First-principles data

[PBE] Mo2PtAg (Pmm2), uniaxially strained by -2% along [001]: lattice parameter a = 2.760 Å, unit-cell edge length b = 4.583 Å, c = 4.953 Å, crystallographic density Dx = 13.12 g/cm^3, avg. NN distance rNN = 2.755 Å, shortest Pt–neighbor distance in the first coordination shell = 2.760 Å
[PBE] Pt3Cd3SnSb (Pm), (100) plane strained biaxially by -1%: lattice parameter a = 6.761 Å, unit-cell edge length b = 3.751 Å, c = 6.694 Å, crystallographic density Dx = 11.39 g/cm^3, avg. NN distance rNN = 2.724 Å, shortest Sn–neighbor distance in the first coordination shell = 2.630 Å
[r2SCAN] CuNiSe2 (P3m1): lattice parameter a = 3.807 Å, c = 17.53 Å, crystallographic density Dx = 6.346 g/cm^3, avg. NN distance rNN = 2.336 Å, shortest Ni–neighbor distance in the first coordination shell = 2.327 Å, maximum first-shell bond length around nickel = 2.626 Å
[PBE] Ti3VC2N2 (R-3m): lattice parameter a = 3.003 Å, c = 29.42 Å, crystallographic density Dx = 5.345 g/cm^3, avg. NN distance rNN = 2.112 Å, shortest C–neighbor distance in the first coordination shell = 2.099 Å, maximum first-shell bond length around carbon = 2.118 Å